one Si atom on free-standing graphene with a six-atom hole (one ring) whose 6 rim atoms each carry one F
functional: r²SCAN+rVV10
remark: r2SCAN+rVV10 missed the one such barrier measured; a trap on the path costs more to leave; leaving the opening costs more
ΔE‡ for passage through the sheet (from the landing site): 0.47 eV

cleavage of one H atom from adsorbed CH3N to form CH2N* and H* on the Sc/Si termination of ScSi(010) (axes chosen so that c < a < b)
functional: harmonic transition-state theory on RPBE//rev-vdW-DF2
log10 k_fwd (s⁻¹) at 200 °C: 7.9
log10 k_fwd (s⁻¹) at 300 °C: 8.8
log10 k_fwd (s⁻¹) at 400 °C: 9.5
log10 of the backward rate constant in site⁻¹ s⁻¹ at 300 °C and unit coverages: 5.9

RuAl (ruthenium aluminide) in Pm-3m, No. 221, randomly distributed substitutional Sb on Al sites, 25.0 per 100 lattice sites, or 50% of the Al sites, atoms at rest, averaged over directions
functional: r²SCAN + Kubo-Greenwood on PBEsol geometries
remark: the extrapolation to zero broadening is over 20% unsure
ρ_res: 31.0 uOhm cm
ρ_res/c (c = defect concentration): 1.2 μΩ cm per % of sites

gaseous BBr2I, name: dibromoiodoborane
functional: binary-encounter-Bethe (BEB) theory on Hartree-Fock orbitals with an ωB97M-V threshold
remark: this method missed its lab check
σ_max (total electron-impact ionization): 14.2 Å²

monoclinic hafnia in P21/c, No. 14, Ta-N pair (Ta_Hf–N_i), charge -3, spin 1/2, about C1 symmetry, nucleus: Hf with 7 O at 2.06 to 2.20 Å, 3.38 Å from the atom with the most spin
functional: DD-PBE0 on HSE06 geometries
site spin magnetisation (Voronoi-cell integration): 0.013 electrons

amorphous In-Zn oxide (In:Zn = 1:2), O atom (bonded to 2 In and 2 Zn; 3.14 Å from the defect) at interstitial H (charge +1; as a hydroxyl; nearest metals Zn at 2.3 Å, Zn at 2.4 Å, Zn at 2.5 Å, In at 2.6 Å and Zn at 2.7 Å)
functional: HSE06 on r²SCAN geometries
remark: such values missed their lab check; a learned potential made the glass; includes a lasting rearrangement of the glass
¹⁷O NMR quadrupolar coupling parameter C_Q: 2.68 MHz

Si(111) with one Cl on each top Si atom, etch step F2(g) → F (on its neighbour Si) + F (on the site's own Si), with the surface's Si-Si and Si-Si (the named bond) parted, and Si-Cl formed (the first reaction of F2 near the Si-Si back bond of (*Si)2SiCl2; once the site has reacted with 1 Cl2), 1.15 nm² cell
functional: RPBE//r²SCAN+rVV10
remark: r2SCAN+rVV10 missed its lab check on barriers; a structure isn't fully relaxed; an adsorbed atom starts beneath the surface; another bond may react more easily; includes the strain of a crowded layer
activation energy Ea, referenced to the adsorbed state: 0.73 eV
energy of the transition state relative to the isolated reactants: 0.81 eV
energy barrier for the back reaction: 7.54 eV
largest cumulative energy rise between any state and a later one on the reaction pathway: 0.81 eV

a-InGaZnO (In:Ga:Zn = 4:1:1), In atom (neighbours O at 2.07, 2.08, 2.15 and 2.18 Å; nearest metal In at 3.16 Å; 1.89 Å from the defect) with the most spin in its sphere at an O vacancy with one H 4.0 Å away (charge 0; as H on metal; the missing O was bonded to 3 In and 1 Ga; the metals nearest to the vacant site are In at 1.8 Å, In at 1.9 Å, In at 2.5 Å, In at 3.3 Å and In at 3.4 Å)
functional: LAK on r²SCAN geometries
remark: not checked against measurements; a learned potential made the glass; it may ionize in a larger cell; the isotropic part lacks core polarization; this form is never the stable one in HSE06
¹¹⁵In isotropic hyperfine coupling constant: 1760 MHz
principal value of A(¹¹⁵In) with the smallest magnitude: 1697 MHz
principal value of A(¹¹⁵In) with the second-largest magnitude: 1702 MHz
principal hyperfine parameter Aii of ¹¹⁵In (largest in magnitude): 1881 MHz

a-InGaZnO (In:Ga:Zn = 1:2:1), In atom (bonded to 4 O; to 6 O without the defect; 3.22 Å from the defect) at interstitial H (charge -1; as H on metal; nearest metals Zn at 1.6 Å, Ga at 1.8 Å, Ga at 2.6 Å, Ga at 3.2 Å and In at 3.2 Å)
functional: DFT (r2SCAN)
remark: not checked against measurements; a learned potential made the glass; usually not the lowest form at this charge; includes a lasting rearrangement of the glass; without the cell's charged background, about 0.2 eV higher per unit of positive charge; with the core hole its sign may differ
initial-state contribution to the In 1s binding energy shift from the average over In atoms in the defect-free film: 0.11 eV
change in the atom's initial-state In 1s binding energy on introducing the defect: 0.02 eV

gaseous n-Si4H10, name: tetrasilane
functional: G0W0@ωB97X-D3(BJ)//ωB97X-D3(BJ)
EB of occupied level 7 (numbered from the HOMO, degenerate levels grouped): 16.1 eV
EB of occupied level 8 (numbered from the HOMO, degenerate levels grouped): 17.3 eV
EB of occupied level 9 (numbered from the HOMO, degenerate levels grouped): 18.2 eV
EB of occupied level 10 (numbered from the HOMO, degenerate levels grouped): 19.1 eV

Ge (germanium), substitutional Mn atom, at the measured lattice, charge -2, spin 5/2, about Td symmetry, nucleus: Ge with 4 Ge at 2.43 to 2.46 Å, 3.99 Å from the atom with the most spin, mean of 12 alike
functional: r²SCAN on HSE06 geometries
remark: the isotropic part lacks core polarization
isotropic hyperfine coupling A_iso of the ⁷³Ge nucleus: -3.56 MHz
uniaxial part (A∥ − A_iso)/2 of the Ge-73 hyperfine tensor: -0.14 MHz

initially bare α-Al2O3(1-102), after adsorbing 6.6 HBr per nm², 1.22 nm² cell
functional: r²SCAN+rVV10
remark: a rebuilt layer, which a real surface needn't reach; from a provisional projection
mean Al–O back-bond ICOHP on the unmodified surface (bonds that stay intact, surface Al later lifted and bonded to 2 added Br): -6.09 eV
average ICOHP of the intact Al–O back bonds after modification for a lifted surface Al atom bonded to 2 added Br: -5.54 eV

a-InZnO (In:Zn = 5:1), Zn atom (neighbours O at 1.93, 1.98, 1.98 and 2.11 Å; nearest metal Zn at 3.15 Å; 4.17 Å from the defect) at interstitial H (charge 0; as H on metal; nearest metals Zn at 1.8 Å, In at 2.2 Å, In at 2.8 Å, In at 3.0 Å and Zn at 3.1 Å)
functional: HSE06 on r²SCAN geometries
remark: a learned potential made the glass; the structure isn't a minimum in HSE06; the isotropic part lacks core polarization; this form is never the stable one in HSE06
A_iso(⁶⁷Zn): -11.5 MHz
⁶⁷Zn hyperfine coupling Axx (smallest-magnitude principal value): -5.6 MHz
intermediate-magnitude principal component of the zinc-67 hyperfine interaction: -14.1 MHz
largest-magnitude principal value of the ⁶⁷Zn hyperfine tensor: -14.7 MHz

a-InZnO (In:Zn = 1:3), In atom (bonded to 6 O; 3.79 Å from the defect) at interstitial H (charge -1; as a hydroxyl; nearest metals In at 2.6 Å, Zn at 2.7 Å, In at 2.7 Å, Zn at 2.9 Å and Zn at 2.9 Å)
functional: DFT (r2SCAN)
remark: not checked against measurements; a learned potential made the glass; it may ionize in a larger cell; metals trap two of the electrons, and in HSE06 such forms are almost never as stable as charge +1; includes a lasting rearrangement of the glass; without the cell's charged background, about 0.2 eV higher per unit of positive charge; with the core hole its sign may differ
initial-state contribution to the In 1s binding energy shift from the average over In atoms in the defect-free film: -0.08 eV
change in the atom's initial-state In 1s binding energy on introducing the defect: -0.05 eV

Rh (rhodium metal) in Fm-3m, No. 225, (111) cleavage through a layer of substitutional Co on Rh sites, 4.0 Co per nm² or 1 per 4 primitive cells of the plane, neutral cell, cut between atomic planes 2.19 Å apart
functional: DFT (r2SCAN)
remark: r2SCAN probably overstates the clean faces' magnetism
largest magnetic moment on any atom after complete rigid separation: 2.30 Bohr magnetons

a-InGaZnO (In:Ga:Zn = 2:1:3), O atom (neighbours Zn at 1.98 Å (which has 4 O), Zn at 1.98 Å (4 O), Zn at 2.09 Å (4 O), In at 2.10 Å (5 O); 2.54 Å from the defect) at an O vacancy (charge +2; the missing O was bonded to 1 In, 1 Ga and 2 Zn; nearest metals Zn at 2.1 Å, Zn at 2.3 Å, In at 2.4 Å, Ga at 2.4 Å and Zn at 3.3 Å)
functional: r²SCAN ΔSCF
remark: not checked against measurements; a learned potential made the glass; without the cell's charged background, about 0.2 eV higher per unit of positive charge
EB(O 1s) − ⟨EB(O 1s, defect-free film)⟩: 0.34 eV